compound, space group, case, method, remark, result
C₂Nb₄SSeTe₂, Cm, -, r²SCAN+D3(BJ), -, formation energy per atom -0.83 eV atom⁻¹
GaIn₃S₃Te, Pm, ε_biax = +1.5% in the (001) plane, DFT-LDA, -, computed min. direct gap 1.137 eV
NiPtSe₄, C2/m, -, SCAN+rVV10, -, density of states within about 0.2 eV of the Fermi energy 0.357 states/eV per atom
rhombohedral Sb, -, ε_biax = -1% in the (112̄0) plane, PBEsol+SOC, "doubtful: the k-mesh, or the interpolation on it, may be too coarse", density of states within about 0.2 eV of the Fermi energy 0.078 states/eV per atom